First-principles data

1. the gas-phase dissociative electron attachment e⁻ + PMe2(NEtMe) → PMe2 + NEtMe⁻: B2GP-PLYP-D3(BJ)//ωB97X-D3(BJ) (remark: not checked against measurements) 0 K thermochemical threshold energy 2.32 eV
2. gas-phase DEA channel Ni(C2H4)(CO)2 + e⁻ → Ni(C2H4)(CO)⁻ + CO: CCSD(T)//ωB97X-D3(BJ) (remark: not checked against measurements; some of this molecule's thresholds have a large triples correction; spin-contaminated) 0 K thermochemical threshold energy 1.32 eV
3. the gas-phase ion-pair formation e⁻ + Cu(dmae)2 → Cu(dmae)⁻ + dmae⁺ (rearranged) + e⁻, dmae: 2-dimethylaminoethoxo: B2GP-PLYP-D3(BJ)//ωB97X-D3(BJ) (remark: not checked against measurements) 0 K thermochemical threshold energy 7.49 eV
4. gas-phase dissociative ionization e⁻ + GeCl2(SMe2) → GeCl2⁺ + Me2S + 2 e⁻: CCSD(T)//ωB97X-D3(BJ) (remark: not checked against measurements) 0 K thermochemical threshold energy 10.94 eV
5. gas-phase dissociative ionization e⁻ + PtCl2(cod) → PtCl(cod)⁺ + Cl + 2 e⁻, cod: 1,5-cyclooctadiene: PBE0-D3(BJ)//ωB97X-D3(BJ) (remark: not checked against measurements) 0 K thermochemical threshold energy 10.31 eV
6. gas-phase dissociative electron attachment e⁻ + BCl2(iPr-amd) → BCl(iPr-amd) + Cl⁻, iPr-amd: N,N'-diisopropylacetamidinato: ωB97M-V//ωB97X-D3(BJ) (remark: not checked against measurements) 0 K thermochemical threshold energy 0.94 eV
7. gas-phase ion-pair formation e⁻ + SiEt(NMe2)2 → SiEt(NMe2)⁻ + NMe2⁺ (rearranged) + e⁻: PBE0-D3(BJ)//ωB97X-D3(BJ) (remark: not checked against measurements) 0 K thermochemical threshold energy 8.16 eV
8. gas-phase ion-pair formation e⁻ + W(CO)4(NMe3) → W(CO)3(NMe3)⁻ + CO⁺ + e⁻: r2SCAN-D4//ωB97X-D3(BJ) (remark: not checked against measurements) 0 K thermochemical threshold energy 14.84 eV